Computed values

SC16 GaAs in Pa-3, +3% uniaxial strain along [001], other dimensions held
functional: r2SCAN
E<sub>strained</sub> − E<sub>unstrained</sub>: 7.585 meV per atom
tension-positive uniaxial stress: 3.788 GPa

C in #227, +1.5% shear strain between [110] and [001]
functional: PBEsol
E<sub>strained</sub> − E<sub>unstrained</sub>: 2.259 meV per atom
shearing stress: 8.588 GPa

Sr<sub>5</sub>MgS<sub>6</sub> in #12, +2.4% uniaxial strain along [010]
functional: PBEsol
E<sub>strained</sub> − E<sub>unstrained</sub>: 3.374 meV per atom
tension-positive uniaxial stress: 1.789 GPa

wurtzite-kesterite Cu<sub>2</sub>ZnSiS<sub>4</sub>, +1.2% biaxial strain in the (100) plane
functional: r2SCAN+D3(BJ)
E<sub>strained</sub> − E<sub>unstrained</sub>: 2.186 meV per atom
average of the two in-plane principal stresses (tension taken as positive): 1.642 GPa

Ag<sub>8</sub>Al in #139, +3% biaxial strain in the (110) plane, other dimensions held
functional: EAM (force field)
E<sub>strained</sub> − E<sub>unstrained</sub>: 17.60 meV per atom
average of the two in-plane principal stresses (tension taken as positive): 5.013 GPa

Mo<sub>2</sub>SSe<sub>2</sub>Te in #160, -1.2% biaxial strain in the (0001) plane
functional: r2SCAN+D3(BJ)-ATM
E<sub>strained</sub> − E<sub>unstrained</sub>: 4.204 meV per atom
average of the two in-plane principal stresses (tension taken as positive): -2.711 GPa

GaAlB2Sb4 in Pmm2, +2% biaxial strain in the (001) plane
functional: PET-OMat-S (machine-learned potential)
E<sub>strained</sub> − E<sub>unstrained</sub>: 6.058 meV per atom
average of the two in-plane principal stresses (tension taken as positive): 2.022 GPa

hcp Ru in #194, -1.5% uniaxial strain along [0001]
functional: r2SCAN
remark: doubtful
E<sub>strained</sub> − E<sub>unstrained</sub>: 5.542 meV per atom

NbVO<sub>5</sub> in #31, +1.6% biaxial strain in the (001) plane
functional: vdW-DF3-opt1
E<sub>strained</sub> − E<sub>unstrained</sub>: 3.435 meV per atom
average of the two in-plane principal stresses (tension taken as positive): 2.710 GPa

baddeleyite-type TiO2 in P21/c, +3% biaxial strain in the (001) plane, other dimensions held
functional: r2SCAN
E<sub>strained</sub> − E<sub>unstrained</sub>: 23.35 meV per atom
average of the two in-plane principal stresses (tension taken as positive): 10.96 GPa

cubic Ti₃AuN in Pm3̄m, no. 221, (001)-plane biaxial strain: +3%, cell clamped out of plane
functional: PET-OMat-S (machine-learned potential)
E<sub>strained</sub> − E<sub>unstrained</sub>: 30.04 meV per atom
average of the two in-plane principal stresses (tension taken as positive): 10.50 GPa

W<sub>2</sub>AlC in #194, -1.5% biaxial strain in the (10-10) plane
functional: PET-MAD-S 1.6 (machine-learned potential)
E<sub>strained</sub> − E<sub>unstrained</sub>: 7.823 meV per atom
average of the two in-plane principal stresses (tension taken as positive): -6.354 GPa

alpha-Sn, +2.25% shear strain between [110] and [001]
functional: PET-OMAD-S (machine-learned potential)
E<sub>strained</sub> − E<sub>unstrained</sub>: 1.279 meV per atom
shearing stress: 0.522 GPa

10H-SiC in P3m1, -0.5% biaxial strain in the (10-10) plane
functional: r2SCAN
E<sub>strained</sub> − E<sub>unstrained</sub>: 0.937 meV per atom
average of the two in-plane principal stresses (tension taken as positive): -2.933 GPa

Ti<sub>2</sub>Pt<sub>2</sub>GeSi in #160, -2% biaxial strain in the (0001) plane
functional: PBEsol
E<sub>strained</sub> − E<sub>unstrained</sub>: 13.91 meV per atom
average of the two in-plane principal stresses (tension taken as positive): -6.678 GPa

wurtzite AlSb, -1.5% biaxial strain in the (0001) plane
functional: PBEsol
E<sub>strained</sub> − E<sub>unstrained</sub>: 5.100 meV per atom
average of the two in-plane principal stresses (tension taken as positive): -1.866 GPa

LiTiRhPb in #216, +1% uniaxial strain along [001]
functional: AM05
E<sub>strained</sub> − E<sub>unstrained</sub>: 0.424 meV per atom
tension-positive uniaxial stress: 0.869 GPa

YScIn<sub>2</sub>N<sub>4</sub> in #123, +3.6% biaxial strain in the (001) plane, other dimensions held
functional: PBEsol
E<sub>strained</sub> − E<sub>unstrained</sub>: 37.82 meV per atom
average of the two in-plane principal stresses (tension taken as positive): 11.95 GPa

delafossite AgAlO<sub>2</sub> in #166, +3% shear strain between [0001] and [11-20]
functional: SG4
E<sub>strained</sub> − E<sub>unstrained</sub>: 0.534 meV per atom
shearing stress: 0.515 GPa

HgGeS in #156, +1.2% biaxial strain in the (0001) plane
functional: rVV10
E<sub>strained</sub> − E<sub>unstrained</sub>: 0.920 meV per atom
average of the two in-plane principal stresses (tension taken as positive): 0.438 GPa

CsInBr2 in R-3m, +2.25% biaxial strain in the (0001) plane, other dimensions held
functional: r2SCAN
E<sub>strained</sub> − E<sub>unstrained</sub>: 4.190 meV per atom
average of the two in-plane principal stresses (tension taken as positive): 0.670 GPa

Cs2MgH4 in I4/mmm, -1.2% biaxial strain in the (100) plane
functional: PBEsol
E<sub>strained</sub> − E<sub>unstrained</sub>: 0.653 meV per atom
average of the two in-plane principal stresses (tension taken as positive): -0.480 GPa

YPb<sub>2</sub> in #63, -1.5% biaxial strain in the (100) plane
functional: PET-MAD-S 1.6 (machine-learned potential)
E<sub>strained</sub> − E<sub>unstrained</sub>: 3.022 meV per atom
average of the two in-plane principal stresses (tension taken as positive): -1.148 GPa

MoPt2-type VNi<sub>2</sub>, -2.4% biaxial strain in the (001) plane, other dimensions held
functional: PET-OMAD-S (machine-learned potential)
E<sub>strained</sub> − E<sub>unstrained</sub>: 22.18 meV per atom
average of the two in-plane principal stresses (tension taken as positive): -14.10 GPa